Computed values

Formula; Space group; System; Method; Remark; Result
Cu2Al2Se3Te; C2; +1.6% uniaxial strain along [100]; GGA-PBE; -; "maximum distance from Al to its first-shell neighbors 2.627 Å; mean transverse normal strain -0.528 %"
Li₄SiCO₆; C2, #5; -; GGA-PBE; -; m_e* 0.68 m_0
Au₅Sb; R32, #155; -; PET-OMAD-S (machine-learned potential); -; lowest zone-centre optic mode frequency (negative when imaginary) -28.35 1/cm
SrAlSi; P-6m2; -; BLYP; -; "DOS within ~0.2 eV of E_F 0.406 states/eV per atom; average electron speed at the Fermi level 5.638 10⁵ m/s"
Pd₂Au; Immm, #71; -; PET-MAD-S 1.6 (machine-learned potential); without LO-TO splitting; top zone-centre optical mode 170 1/cm
WMoS₃Se; -; free-standing 2D crystal, uniaxial ΔL/L_0 = -1.6% along the in-plane direction orthogonal to a shortest lattice vector; GLLB-SC; -; computed smallest direct gap 2.337 eV
Na₂MgNiF₇; Imma, #74; -; PBE+U; -; heat of formation -2.88 eV atom⁻¹
Co₃NiGe₄; R3, #146; (0001) plane strained biaxially by -0.8%; LDA; -; "strain energy 1.521 meV/atom; avg. in-plane stress (+ = tension) -2.683 GPa"